Simulation summary

Formula  Symmetry  Theory  Computed band gap Eg [eV]
Na₂Cu₂ZrTe₄  C2/m  rev-vdW-DF2  0.0
Hg₂Pd₃  C2/m  PBEsol  0.0